Simulation summary

When an excess electron self-trapped as a small polaron in silver metaphosphate (space group P21/c) is calculated with r2SCAN, the self-trapping energy is 0.08 eV, the level position below the CBM is 1.28 eV and the strain energy of the distorted lattice is 1.20 eV.

When a zinc antisite on the indium site in cubic ZIS (space group Fd-3m) is calculated with HSE06, the (3+/−) charge transition level above the VBM is 0.77 eV and the (3+/−) charge transition level below the CBM is 1.59 eV.

When interstitial H in Cd3BeS4 (space group P-43m) is calculated with HSE06, the (+/−) charge transition level above the VBM is 2.21 eV and the (+/−) charge transition level below the CBM is 0.55 eV.

When S vacancy in SrLa2S2F4 (space group I4/mmm) (in the growth that favours it most) is calculated with r²SCAN with HSE06 band edges (remark: further charges may be stable), the ΔH_f (E_F = E_VBM + E_g/2) is -0.89 eV.